Simulation summary

r2SCAN+rVV10 with HSE06 band edges run on Hf(0001) bonded to YF3(010) finished: electron barrier = 2.94 eV
r2SCAN with hybrid band edges run on GaN covered by a-Ti2Y2O7 (remark: a learned potential made the glass) finished: hole barrier = 1.05 eV
r2SCAN+rVV10 run on rhombohedral Ga2O3(10-11) grown on BaO2(001) finished: work of separation = 0.82 J/m², shortest distance across = 1.92 Å, interface dipole = 1.84 eV
a dielectric-dependent hybrid + SOC run on junction between AgTaO3 and Ba0.5Sr0.5Sn0.5Ti0.5O3 on a (001) AgTaO3 substrate finished: hole barrier from the first layer into the second = 0.818 eV, calculated first layer's gap = 3.324 eV, calculated second layer's gap = 5.313 eV
HSE06 run on Sn in place of Ge at the interface of NiGe(212) on Ge(001), 1.55×10¹⁴ per cm² (remark: a coarse k-mesh; an idealized interface; the same calculation in r2SCAN failed its lab check) finished: shift of the electron barrier (doped less clean) = -0.03 eV
r²SCAN run on a-Al2O3 covered by crystalline MoAlN2 (remark: a learned potential made the glass) finished: work function of the parted electrode = 2.999 eV, unrelaxed work of separation = 2.045 J/m²
r2SCAN+rVV10 run on AlP(110) grown on SiC2N4(110) finished: work of separation = 0.45 J/m², shortest distance across = 1.86 Å, interface dipole = 0.63 eV
r2SCAN+rVV10 run on Cu(001) bonded to B-ended Mo2B(001) finished: work of separation = 3.54 J/m², work of adhesion (at most twice the metal's surface energy) = 3.54 J/m², contact angle = 41 degrees, spacing = 1.28 Å
r2SCAN+rVV10 run on P-3m1 SrZn2As2(10-11) on Pnma Ca2SiO4(100) finished: work of separation = 0.79 J/m², shortest distance across = 2.10 Å, interface dipole = 1.97 eV
r2SCAN+rVV10 run on PrH2(111) grown on LaVO4(010) finished: shortest distance across = 2.31 Å, interface dipole = -0.80 eV
r2SCAN+rVV10 run on MnIr(110) grown on CoGa(111) finished: work of separation = 4.49 J/m², shortest distance across = 2.32 Å, contact potential = 0.37 eV
r2SCAN+rVV10 run on monolayer phosphorene on 1T-TaSe2 finished: unrelaxed work of separation = 0.302 J/m², spacing = 3.414 Å, work function of the contact = 4.839 eV
r2SCAN+rVV10 run on Ta(110) bonded to C-ended WC(0001) (remark: this method failed its lab check) finished: work of separation = 8.58 J/m², work of adhesion (at most twice the metal's surface energy) = 5.72 J/m², contact angle = 0 degrees
r2SCAN+rVV10 run on Na(110) bonded to diamond-structured C(001) (remark: this method failed its lab check) finished: work of separation = 1.28 J/m², work of adhesion (at most twice the metal's surface energy) = 0.53 J/m², contact angle = 0 degrees
r2SCAN+rVV10 run on In(101) bonded to YTaO4(010) finished: spacing = 2.69 Å
r2SCAN+rVV10 run on C2/m TaAs2(10-1) on I41/amd HfSiO4(101) finished: shortest distance across = 2.73 Å, interface dipole = 0.31 eV